First-principles data

* one H2O molecule on free-standing monolayer h-BN with a six-atom hole (one ring) whose 6 rim atoms each carry one H: HSE06-D3(BJ) on r2SCAN+rVV10 geometries (remark: r2SCAN+rVV10 missed its lab check on the few such cases measured; partly strain, at r2SCAN+rVV10's lattice constant) ETS − E_sheet − E_gas for permeation 0.88 eV, activation energy for permeation from the physisorbed state 1.03 eV